Computed values

* GaIn9Mg2 (space group #123), neutral In vacancy (site 3 of 4), 24-atom supercell, referenced to the pure elements: GGA-PBEsol (remark: doubtful) defect formation energy 0.49 eV
* TaCuGaAl (space group Pmmm), neutral Ta vacancy, 32-atom cell, from the pure elements: GGA-PBEsol defect formation energy 0.95 eV
* AgPtZr4 (space group #123), (101)-oriented surface, thickness t = 9.5 Å: GGA-PBEsol DOS within ~0.2 eV of EF 0.868 states/eV per atom
* MnCoPtAl (space group F-43m): GGA-PBEsol net magnetic moment μ 1.25 μB per atom
* CuNi4Se8 (space group #216): SevenNet-0 (machine-learned potential) lowest Γ-point phonon frequency excluding acoustic modes (imaginary reported as negative) 40.17 cm^-1
* PtCoFe2La2B4 (space group #21): HSE (remark: doubtful: the average over energy may be far from the value at the Fermi level itself, and can even change the other way) DOS within ~0.4 eV of EF 0.252 states/eV per atom
* CuAu4 (space group #139), (101)-oriented surface, thickness t = 11.3 Å: GGA-PBEsol electron work function 5.06 eV
* Ca4Bi6O13 (space group Pm), Na substituting for Ca, 1 in 8: HSE substitutional energy 4.52 eV
* SrTe3 (space group #113), (100)-oriented surface, thickness t = 15.5 Å: DFT-LDA electron affinity (EA) 4.33 eV
* AuBa2Sb (space group #123), neutral Sb interstitial, 32-atom supercell, referenced to the pure elements: HSE (remark: doubtful: it includes the strain energy of another functional's geometry) defect formation energy 1.24 eV
* BTO (BaTiO3) (space group #12), (100)-oriented surface, thickness t = 12.9 Å: HISS IP 6.60 eV
* lanthanum zirconate pyrochlore, substitutional Ti impurity at the La site, substituted fraction x = 1/8: GGA-PBEsol substitutional energy 3.06 eV
* ZnRhRuV (space group #216), (110)-oriented surface, thickness t = 8.4 Å: HISS+SOC (remark: doubtful: it includes the strain energy of another functional's geometry) surface energy per unit area 2.87 J/m^2
* MoCu6O8 (space group #200), neutral interstitial He, 30-atom supercell, referenced to the pure elements: r²SCAN defect formation energy 0.20 eV
* GaZr6O (space group #148): DFT-LDA DOS within ~0.4 eV of EF 0.916 states/eV per atom
* CsCl-type LaAg (space group Pm-3m), Pd substituting for Ag, 1 in 16: r²SCAN DOS within ~0.4 eV of EF 0.958 states/eV per atom
* AuPd2Ba (space group #166), (11-20)-oriented surface, thickness t = 11.6 Å: HISS electron work function 3.46 eV
* Hf2N2O (space group #139), substitutional Se impurity at the N site, substituted fraction x = 1/10: r²SCAN a-axis length 4.119 Å, unit-cell edge length c 10.69 Å, mean dopant–neighbour distance over the 4 closest atoms 2.469 Å, change in average atomic volume 5.782 %
* GaCoFe2C (space group #10), substitutional B impurity at the C site, substituted fraction x = 1/6: r2SCAN+rVV10 (remark: doubtful: it includes the strain energy of another functional's geometry) substitutional energy 0.04 eV
* SnPd5 (space group #67), (110)-oriented surface, thickness t = 9.1 Å: WC calculated band gap Eg 0.00 eV
* Y2La4C3Se3 (space group #12): vdW-DF3-opt1 cell volume per atom 22.6 Å³ per atom
* CdCs2GeO4 (space group #82): GGA-PBEsol (remark: doubtful) hole effective mass (harmonic mean over directions) 2.731 m_0
* Mg3Rh2PdIn3 (space group P-62m), Ag substituting for Rh, 1 in 6: r2SCAN+rVV10 DOS within ~0.4 eV of EF 0.406 states/eV per atom
* BiSn2Cu3 (space group #194), (10-10)-oriented surface, thickness t = 7.3 Å: r2SCAN+SOC DOS within ~0.2 eV of EF 0.412 states/eV per atom
* TlLa2NaSe2S2 (space group #10): r²SCAN formation energy from the elements -1.87 eV atom⁻¹
* AlNi4Y (space group #65): SOGGA DOS within ~0.4 eV of EF 0.686 states/eV per atom
* CrRb3H6 (space group #225): SevenNet-0 (machine-learned potential) lowest Γ-point phonon frequency excluding acoustic modes (imaginary reported as negative) -110.0 cm^-1
* Al15Ti8Ge (space group #5): vdW-DF3-opt1 DOS within ~0.4 eV of EF 0.478 states/eV per atom
* CaK2Br4 (space group #12), (100)-oriented surface, thickness t = 6.1 Å: GAM (remark: doubtful: it includes the strain energy of another functional's geometry) surface energy per unit area 0.18 J/m^2
* ZrSr2O4 (space group #55), (010)-oriented surface, thickness t = 5.1 Å: MACE-MPA-0 (machine-learned potential) surface energy per unit area 1.13 J/m^2
* Y9In3O2 (space group P-3m1), neutral O vacancy, 28-atom cell, from the pure elements: vdW-DF-cx (remark: doubtful: it includes the strain energy of another functional's geometry) defect formation energy 6.90 eV
* manganese mononitride (MnN) (space group #87), (110)-oriented surface, thickness t = 15.8 Å: r²SCAN calculated band gap Eg 0.00 eV